B2GP-PLYP-D3(BJ)//ωB97X-D3(BJ) gives the gas-phase dissociative ionization e⁻ + BF3(SMe2) → BF3⁺ + Me2S + 2 e⁻ (remark: not checked against measurements) a thermochemical threshold E_th(0 K) of 15.84 eV.
PBE0-D3(BJ)//ωB97X-D3(BJ) predicts that the gas-phase dissociative ionization e⁻ + GaCl3(py) → GaCl2(py) + Cl⁺ + 2 e⁻ (py: pyridine) (remark: not checked against measurements) has a thermochemical threshold E_th(0 K) of 17.40 eV.